Computed values

rock-salt zirconium mononitride(110) surface, 8.1 Å thick film by DFT-PBE -> work function Φ 2.8 eV [observed: ZrN (Fm-3m): work function = 3.9 eV]
ordered Ga0.5Al0.5Sb(100) surface (P-4m2), 19.6 Å thick film by PBE+D3 (remark: doubtful: it includes the strain energy of another functional's geometry) -> surface energy γ 0.7 J/m²
AgAsBa(11-20) surface (P6_3/mmc), 9.0 Å thick film by DFT-PBE (remark: doubtful: it includes the strain energy of another functional's geometry) -> surface energy γ 0.7 J/m²
KAgBr2 (P-3m1), (10-10) surface, 3.7 Å film by PW91 -> electron affinity (EA) 2.8 eV
Li2AgCu2Cl5 (C2/m) by DFT-PBE -> effective mass of electrons 0.38 m_e
AlAs3In2(11-20) surface (P3m1), 6.4 Å thick film by DFT-HSE06 -> calculated smallest valence-to-conduction band gap at the same k-point 1.350 eV
CuO (copper(II) oxide) (P4_2/mmc), (101) face, 5.0 Å thick film by DFT-PBE -> work function Φ 5.8 eV [observed: CuO (C2/c): work function = 5.34 eV (photoemission)]
MgS (magnesium sulphide), film with its surfaces parallel to the (001) planes, about 10 Å thick, with zinc in place of the outermost magnesium by DFT-PBE -> electron affinity (EA) 5.3 eV
CaGa2, film with its surfaces parallel to the (10-10) planes, about 8 Å thick, with indium in place of the outermost gallium by DFT-PBEsol -> work function Φ 4.3 eV
zinc-blende titanium monocarbide, neutral Va_C defect, 32-atom supercell, Ti-rich conditions by DFT-r2SCAN (remark: doubtful: it includes the strain energy of another functional's geometry) -> ΔEf 0.4 eV
InGaAl2Sb2As2 (Pm) by PET-OMat-S (machine-learned potential) -> V/N 28 A^3/atom
hawleyite (cadmium sulphide), (110) face, 8.2 Å thick film by DFT-PBEsol -> surface energy γ 0.4 J/m²
Ta2N (P-3m1), Se substituting for N, 1 in 9 by MACE-MPA-0 (machine-learned potential) -> substitution energy 3.7 eV
Al (aluminum), (001) face, 6.0 Å thick film by DFT-PBE (remark: doubtful) -> density of states within about 0.2 eV of the Fermi energy 0.379 states/eV per atom
Cu2Mg (Fd-3m), neutral Va_Cu defect, 24-atom host supercell by vdW-DF2 -> density of states within about 0.4 eV of the Fermi energy 0.352 states/eV per atom
AlAs3GaIn(110) surface (C222_1), 11.0 Å thick film by HSE06@PBE -> calculated VBM–CBM gap 0.7 eV